First-principles data

formula & symmetry & method & result & measured \\
\hline
monoclinic Hf$_2$PtCu & P2$_1$/m & r2SCAN meta-GGA & number of electrons in occupied 5d states per Hf atom 3.1; mean energy of the filled hafnium 5d states measured from the Fermi level -2.70 eV; number of electrons in occupied 5d states per Pt atom 8.8; mean energy of the filled platinum 5d states measured from the Fermi level -4.54 eV; number of electrons in occupied 3d states per Cu atom 9.6; mean energy of the filled copper 3d states measured from the Fermi level -3.70 eV & - \\
monoclinic CdAt$_3$ & C2 & r2SCAN+rVV10 & nearest-neighbour Cd–At distance 2.89 angstrom; first-neighbor distance r(At–At) 3.10 angstrom & - \\
monoclinic TbTmSi$_2$O$_7$ & C2 & r2SCAN meta-GGA & splitting of the top two valence bands 0.09 eV & - \\
antifluorite dirubidium telluride & - & GW (G0W0@r2SCAN) & computed energy band gap 3.72 eV & Rb2Te (phase not stated): band gap = 3.3 eV \\
Ag5As & Cmmm & r2SCAN meta-GGA & mean Bader atomic volume of silver 17.1 Å3; mean Bader atomic volume of arsenic 19.8 Å3 & - \\
hexagonal Y$_2$CuAl$_3$ & P6$_3$/mmc & r2SCAN meta-GGA & nearest-neighbour Cu–Al distance 2.69 angstrom; first-neighbor distance r(Y–Y) 3.15 angstrom & - \\
monoclinic Li$_3$U$_2$HfS$_6$ & C2/m & r2SCAN meta-GGA & nearest-neighbour Li–S distance 2.58 angstrom; nearest-neighbour Hf–S distance 2.60 angstrom; nearest-neighbour U–S distance 2.77 angstrom & - \\
cubic Ni$_6$GaGe & Fm-3m & r2SCAN meta-GGA & saturation magnetization 0.17 T; spin polarisation at the Fermi level -70 % & - \\